Ta_Ga-substituted α-Ga2O3 (R-3c) at an Ta fraction of 1.56% on the Ga site, 6.5×10²⁰ cm⁻³ (periodic charge-neutral dopants, lattice of the undoped crystal from r2SCAN, site point group 1, no spin-orbit coupling) was studied in LAK on r²SCAN geometries (remark: not checked against measurements; another form is close in energy, and other methods may prefer it), where its mean energy of the lowest majority-spin Ta d level in the conduction band (above the valence band edge) equals 3.98 eV, its bottom of the lowest majority-spin Ta d level in the conduction band (above the valence band edge) equals 3.98 eV, its top of the lowest majority-spin Ta d level in the conduction band (above the valence band edge) equals 3.98 eV, its filling of the lowest majority-spin Ta d level in the conduction band equals 100 % and its share on Ta of the lowest majority-spin Ta d level in the conduction band equals 77 %.